DFT results

compound  system  method  remark  result
amorphous SiO₂ (4.1 OH/nm²)  etch step (*O)3Si(OH) + HF(g) + HF(g) → (*O)2SiF(OH) + *OH + HF(g) (HF breaking the Si-O back bond, with a second HF as the proton's relay), initial d(Si–O) = 1.60, 1.63, 1.64, 1.64 Å at one Si site, 1.45 nm² supercell  HSE06-D3(BJ)//r²SCAN+rVV10  r2SCAN+rVV10 missed its lab check on barriers; one patch of a glass that a learned potential made; one site of one small amorphous model; the surface is metastable, as it has a lower form  activation energy Ea, referenced to the adsorbed state 1.07 eV; saddle-point energy relative to the separated reactants 0.16 eV; reverse activation energy from the adsorbed products 1.34 eV
2×1-reconstructed clean Si(001)  reaction SiH2I2(g) → SiH2I* + I* (dissociative adsorption; the two halves go to neighbouring atoms of two dimers in one row) at whichever two nearby dimer atoms give the lowest path (bare Si and bare Si), slab model with a 2.36 nm² lateral cell  rev-vdW-DF2//r²SCAN+rVV10  r2SCAN+rVV10 missed its lab check on barriers; a lower path may exist; a state with two lone dangling bonds may have a lower, spin-polarized form  Ea (relative to the adsorbed state) 0.16 eV; ΔETS with reactants at infinite separation as reference -0.60 eV; backward reaction barrier 1.96 eV; overall reaction barrier, maximum energy rise from any state to a subsequent state 0.16 eV